r2SCAN on HSE06 geometries run on wurtzite GaN, nearest-neighbor Si_{Ga}–Li_{Ga} pair, charge +1, spin 1, about C1 symmetry, nucleus: Ga with 4 N at 1.92 to 1.98 Å, 1.94 Å from the atom with the most spin finished: ⁶⁹Ga quadrupolar coupling constant CQ = -14.2 MHz, net spin within the atom's Voronoi cell = -0.006 electrons